Computed values

Compound  Symmetry  System  Theory  Remark  Result  experimental value
AgC4N3 (silver(I) tricyanomethanide)  #46  -  DD-RSH-CAM  -  calculated largest energy gap near the Fermi level 6.212 eV; calculated gap between the highest occupied and lowest unoccupied levels 6.212 eV  -
RaFeTeO6  P312  neutral O vacancy, 27-atom cell  HSE06  -  calculated largest energy gap near the Fermi level 1.474 eV; calculated gap between the highest occupied and lowest unoccupied levels 1.474 eV; total spin moment per cell 8 Bohr magnetons; max. atomic spin moment ms 3.387 Bohr magnetons  -
BaMo2F8  Immm  neutral Cu interstitial, 33-atom cell  HISS  not the ground state  calculated largest energy gap near the Fermi level 3.757 eV; calculated gap between the highest occupied and lowest unoccupied levels 3.757 eV; total spin moment per cell 19 Bohr magnetons; max. atomic spin moment ms 2.396 Bohr magnetons  -
hafnium zirconium tin sulfide HfZr2SnS8  #156  -  PBE0  -  calculated largest energy gap near the Fermi level 2.418 eV; calculated gap between the highest occupied and lowest unoccupied levels 2.418 eV  -
CsClF2  #12  Cl-site Br, 1/8 substitution  LC-ωPBE  -  calculated largest energy gap near the Fermi level 11.34 eV; calculated gap between the highest occupied and lowest unoccupied levels 11.34 eV  -
RuSrTeO6  #149  neutral O vacancy defect, 27-atom supercell  HSE12  -  calculated largest energy gap near the Fermi level 2.533 eV; calculated gap between the highest occupied and lowest unoccupied levels 2.533 eV; total spin moment per cell 6 Bohr magnetons; max. atomic spin moment ms 1.317 Bohr magnetons  -
calcium molybdenum nitride Ca2MoN3  #2  N-site C (site 2 of 3), 1/18 substitution  HSE12s  doubtful  calculated largest energy gap near the Fermi level 1.132 eV  -
Zr3S2Se4  #156  Se-site N (site 4 of 4), 1/16 substitution  rVV10  -  calculated largest energy gap near the Fermi level 0.230 eV; calculated gap between the highest occupied and lowest unoccupied levels 0.000 eV  -
Cs3HSe2O8  C2/m  P substituting for O (site 2 of 3), 3.12% P  HSE06  -  calculated largest energy gap near the Fermi level 2.729 eV; calculated gap between the highest occupied and lowest unoccupied levels 2.729 eV; total spin moment per cell 1 Bohr magnetons; max. atomic spin moment ms 0.137 Bohr magnetons  -
trigonal GST147  -  Sb-site Ag (site 2 of 2), 1/12 substitution  HSE06  -  calculated largest energy gap near the Fermi level 0.535 eV; calculated gap between the highest occupied and lowest unoccupied levels 0.000 eV  GeSb4Te7 (amorphous): optical gap = 0.5 eV (film, optical transmission)
Pd5Na10S9O  #1  mid pair  HSE06  -  calculated largest energy gap near the Fermi level 2.131 eV; calculated gap between the highest occupied and lowest unoccupied levels 2.131 eV; pairwise interaction energy ΔE_int (positive = repulsive) -0.073 eV  -
Cd4Hg3Te7  Cm  -  HISS  -  calculated largest energy gap near the Fermi level 0.947 eV; calculated gap between the highest occupied and lowest unoccupied levels 0.947 eV  -